Calculated properties

Q: What does DFT-HSE06 give for F replacing C in 4H-carborundum [No. 186] (substitutional site 2b, coordination number 4 with Si ligands, mean bond length at the site 1.88 Å) (remark: the host's gap may be too narrow)?
A: The transition level above valence band (+3/+1) is 1.22 eV, the transition level below conduction band (+3/+1) is 1.92 eV, the transition level above valence band (+1/0) is 2.73 eV, the transition level below conduction band (+1/0) is 0.41 eV, the transition level above valence band (0/-1) is 2.98 eV and the transition level below conduction band (0/-1) is 0.15 eV.

Task: estimate the DFT-HSE06 result for Sc on Mo's site in free-standing monolayer 2H-MoS2 (remark: such values missed their lab check).
Answer: transition level above valence band (+1/0) -0.02 eV, transition level below conduction band (+1/0) 2.24 eV, transition level relative to the vacuum level (+1/0) -6.39 eV, transition level above valence band (0/-1) 1.03 eV, transition level below conduction band (0/-1) 1.19 eV and transition level relative to the vacuum level (0/-1) -5.35 eV